DFT results

Within LDA, Cu₂GaAlO₄ (P3̄m1) (+1% uniaxial strain along [11-20]) is found to have a calculated direct gap Eg,dir of 2.273 eV.

Within AM05, Ru₃Si₂ (P6̄m2) is found to have a calculated E_gap of 0.00 eV.